Task: estimate the PBEsol result for Ba2Sr4TiO8 [#139].
Answer: calculated smallest valence-to-conduction band gap at the same k-point 2.636 eV

Task: estimate the GW (G0W0@HSE06) result for In3Ga4P6As [R3m].
Answer: calculated smallest valence-to-conduction band gap at the same k-point 1.766 eV

Task: estimate the HSE06 result for SrAg2GeS4 [#31] (under biaxial strain of +3% in the (100) plane).
Answer: calculated smallest valence-to-conduction band gap at the same k-point 2.688 eV, strain energy Es 3.050 meV per atom and average in-plane stress (tensile positive) 0.719 GPa

Q: What does HSE06 give for RuAg2O2F4 [C2/m]?
A: The calculated smallest valence-to-conduction band gap at the same k-point is 2.034 eV and the median photon energy of the optical transitions is 3.305 eV.

Task: estimate the rev-vdW-DF2 result for As2Se3 [C2/m] (-2% uniaxial strain along [010]).
Answer: calculated smallest valence-to-conduction band gap at the same k-point 0.634 eV
Measurements on unstrained As2Se3 (phase not stated) find a smallest direct gap of 2.2 eV (single crystal, optical absorption and photoconduction).

Task: estimate the AK13 result for InYAl2N4 [#156] (under biaxial strain of +3% in the (0001) plane, other dimensions fixed).
Answer: calculated smallest valence-to-conduction band gap at the same k-point 2.090 eV

Task: estimate the r²SCAN result for Ca2ScBiO6 [#225].
Answer: calculated smallest valence-to-conduction band gap at the same k-point 2.981 eV

Q: What does HSE06+D3(BJ) give for C50H60N4S2 [#2] (external pressure of 4 GPa) (remark: doubtful: the cell isn't fully relaxed)?
A: The calculated smallest valence-to-conduction band gap at the same k-point is 1.237 eV.

Task: estimate the r2SCANh result for Cs2LiRhF6 [#225].
Answer: calculated smallest valence-to-conduction band gap at the same k-point 3.692 eV and median photon energy of the optical transitions 14.48 eV

Task: estimate the HSE12 result for Cu4Ge2TeSSe4 [Cm] (-3% biaxial strain in the (010) plane, other dimensions held).
Answer: calculated smallest valence-to-conduction band gap at the same k-point 1.416 eV

Task: estimate the PBEsol result for LuNbO4 [P2/c].
Answer: calculated smallest valence-to-conduction band gap at the same k-point 3.588 eV

Q: What does HSE06 give for La3LuSc2O9 [P3m1] (-3% biaxial strain in the (0001) plane)?
A: The calculated smallest valence-to-conduction band gap at the same k-point is 4.626 eV, the strain energy Es is 22.02 meV per atom and the average in-plane stress (tensile positive) is -8.541 GPa.